First-principles data

## CaInAlCl6 (P312)
PET-MAD-S 1.6 (machine-learned potential) results
elastic tensor component C44: 6.19 GPa
maximum phonon frequency at Γ (simulation cell): 341.3 cm^-1
Voigt-Reuss-Hill Poisson ratio ν_VRH: 0.363
polycrystalline longitudinal sound velocity: 3.372 km s⁻¹
aggregate shear-wave velocity VS: 1.564 km s⁻¹
ΘD (elastic): 170.3 K

## 2H-YCuO2 (P63/mmc), +1.6% biaxial strain in the (10-10) plane, other dimensions held
r²SCAN results
strain energy Es: 7.363 meV atom⁻¹
mean biaxial stress (tension positive): 4.947 GPa